First-principles data

Calculations on MgCd3S2Se2 [R3m] with HSE06 (remark: without LO-TO splitting) yield a top zone-centre optical mode of 307 cm-1.